LiMgFeO3 (C2) was studied in LC-ωPBE, where its theoretical width of the largest electronic gap close to E$_F$ equals 8.902 eV, its theoretical energy gap between occupied and unoccupied states equals 8.902 eV and its largest on-site spin moment equals 4.156 μB. Within PET-OMat-S (machine-learned potential), Cu substituting for Mg (site 2 of 2) in Mg2CdZn3Te6 (P1) (1 in 4) is found to have a substitutional energy of 1.81 eV. The (11-20) surface plane of Mn$_2$ZnC (R3m) (7.0 Å thick film) was studied in HSE (remark: doubtful), where its E$_{vac}$ − E$_F$ equals 4.05 eV. Cs2RbScF6 (Fm-3m) was studied in LDA, where its cell volume per atom equals 19.1 Å³/atom. Within PBEsol+DMFT, Ni8Ge (I4/mmm) is found to have a largest screened d-shell local moment in the paramagnetic phase of 0.222 μB and a largest instantaneous d-electron local moment of 1.028 μB. Within HISS, TiCr$_2$Te$_6$ (C2/m) is found to have a theoretical band gap E$_g$ of 0.00 eV. Within TM, Cs$_2$TcBr$_6$ (Fm-3m) (remark: doubtful: the average over energy may be far from the value at the Fermi level itself, and can even change the other way) is found to have an electronic density of states near the Fermi level (within about 0.2 eV) of 1.520 states/eV per atom. Within r²SCAN, Mg$_4$Ag$_6$InHg (P2/m) is found to have an average bond length from Ag to its 14 closest atoms of 3.073 Å. Within r²SCAN, Zn$_3$Cd$_2$S$_3$Se$_2$ (Immm) is found to have a density ρ of 5.913 g cm⁻³, a mean distance to the closest neighbouring atom of 2.635 Å, a unit cell dimension a of 3.757 Å, a unit-cell parameter b of 5.340 Å, a lattice constant c of 18.90 Å and an average bond length from Cd to its 6 closest atoms of 2.704 Å. Sn substituting for Hf in HfZr2S6 (R-3) (1 in 4) was studied in vdW-DF (remark: doubtful: it includes the strain energy of another functional's geometry), where its substitutional energy equals 4.67 eV. Within MACE-MPA-0 (machine-learned potential), a substitutional Al impurity at the Si site (site 7 of 10) in SnGeSi$_{10}$ (Pmm2) (1 of 20 replaced) is found to have a substitutional energy of 0.47 eV. Within HSE, Ca$_2$Hf$_3$O$_8$ (C2/m) is found to have a theoretical lowest direct bandgap of 6.030 eV. A substitutional P impurity at the Se site (site 2 of 4) in Hf$_2$ZrSnSe$_8$ (P2/m) (1 of 16 replaced) was studied in optB88-vdW, where its electronic density of states near the Fermi level (within about 0.4 eV) equals 0.303 states/eV per atom. Ti$_5$GeSi$_2$ (Ama2) was studied in r²SCAN, where its unit cell dimension a equals 5.143 Å, its unit-cell parameter b equals 7.483 Å and its lattice constant c equals 12.94 Å. Within r²SCAN, Fe4Co3PtNi2 (P4mm) is found to have a bulk modulus K of 202 GPa. Within rev-vdW-DF2, a neutral P antisite on the Se site (6-fold site) in Zr$_5$P$_2$Se$_4$ (C2/m) (supercell of 33 atoms) is found to have an electronic density of states near the Fermi level (within about 0.4 eV) of 0.380 states/eV per atom. Within r²SCAN, a neutral vacant Zr site in Zr$_2$IrCo (R-3m) (supercell of 32 atoms) is found to have an electronic density of states near the Fermi level (within about 0.4 eV) of 0.511 states/eV per atom, a spin polarization near the Fermi level of 1.75 %, a net spin magnetic moment per cell of 0.222 μB and a largest on-site spin moment of 1.676 μB. Within r²SCAN, NbCu2Ga (P4/mmm) is found to have a cell volume per atom of 13.9 Å³/atom. Pt5Cu7 (P3m1) was studied in GGA-PBEsol, where its second-order elastic constant C$_{33}$ equals 326.5 GPa, its second-order elastic constant C$_{44}$ equals 57.41 GPa and its polycrystalline Poisson's ratio ν (Hill average) equals 0.333. Within HSE, a substitutional Si impurity at the Ge site in ZnGePAs (I2$_1$2$_1$2$_1$) (1 of 8 replaced) (remark: doubtful: it includes the strain energy of another functional's geometry) is found to have a substitutional energy of -0.29 eV. A substitutional In impurity at the Hg site in Cd$_2$HgZnS$_4$ (Pm) (1 of 4 replaced) was studied in r²SCAN, where its substitutional energy equals -0.27 eV. Within PBEsol+SOC, Sc$_3$Sn$_3$Si$_2$ (P-62m) is found to have an electronic density of states near the Fermi level (within about 0.4 eV) of 0.590 states/eV per atom. A substitutional Se impurity at the Br site (4-fold site) in RbBr$_2$Cl (P-1) (1 of 12 replaced) was studied in LC-ωPBE (remark: doubtful), where its theoretical width of the largest electronic gap close to E$_F$ equals 7.335 eV. Within PET-OMat-S (machine-learned potential), the (110) surface of CrIr2Zn (P4/mmm) (5.8 Å film) is found to have a surface energy of 2.44 J m-2.